Simulation summary

Task: estimate the DFT-PBEsol result for Pca2₁ ZrO<sub>2</sub> with 3.12% Mg on cation sites, compensated by vacancies on 1.56% of O sites ((111) epitaxial film, biaxial strain of +2%, alloy modelled by one Zr<sub>31</sub>MgO<sub>63</sub> SQS, spatially uniform switching where the spacer layers turn polar and the polar layers turn into spacers) (remark: not checked against measurements).
Answer: transition-state energy for polarization switching, relative to the initial polar state 28.7 meV per formula unit, E<sub>reversed</sub> − E<sub>initial</sub> (dopants fixed in place) 13.6 meV per formula unit and spontaneous polarization P<sub>s</sub> (half the switched charge along c) 44.6 μC cm⁻²

Task: estimate the HSE06 on r²SCAN geometries result for an O atom (bonded to 1 In, 2 Ga and 1 Zn at 1.86 to 2.24 Å) in amorphous 2:2:1 indium-gallium-zinc oxide (quenched, defect-free, sample ID 1) (remark: such values missed their lab check; a learned potential made the glass).
Answer: ¹⁷O C_Q 3.44 MHz

Q: What does RPBE//rev-vdW-DF2 give for the reaction cyclo[C(CCH2)CCHCHCH]* → cyclo[C(C)CCHCHCH]* + CH2* on Ni/Si-terminated NiSi(111) (remark: not checked against measurements; the surface itself rearranges)?
A: The reaction energy at infinite separation of the adsorbed species is 0.12 eV.

Task: estimate the rev-vdW-DF2 result for the reaction cyclo[CH(SiCl3)CHCHCHCH]* → (Cp)* + SiCl3* on Co/Si-terminated CoSi(100) (remark: not checked against measurements).
Answer: reaction energy at infinite separation of the adsorbed species -0.92 eV